Simulation summary

At the r2SCAN with spin–orbit coupling level, electrons in the conduction band of AgAs<sub>2</sub> (space group No. 14) (remark: The undoped crystal's own electrons and holes change the coefficient by 10 μV/K or more up to 10¹⁸ per cm³ at 600 K and up to 10¹⁹ at 900 K, and the second set's often at heavier doping and lower temperature too. Those values hang on the gap, and on giving electrons and holes the same relaxation time. r2SCAN usually makes a gap too narrow. HSE06 gives these bands a gap of 0.95 eV) shows a Seebeck coefficient at 600 K (doping 1e+18 per cm³) of -550 μV/K, a Seebeck coefficient at 600 K (doping 1e+19 per cm³) of -399 μV/K, a Seebeck coefficient at 600 K (doping 1e+20 per cm³) of -222 μV/K and a Seebeck coefficient at 600 K (doping 1e+21 per cm³) of -84 μV/K.
According to r2SCAN meta-GGA, Mg<sub>2</sub>GaSbN<sub>4</sub> (space group No. 31) (for T = 300 K) has a cubic forces at classical thermal displacements percent of harmonic of 15, a four phonon percent of heat carrying phonons scattering of 3 and a tunnelling percent of conductivity of 0.00.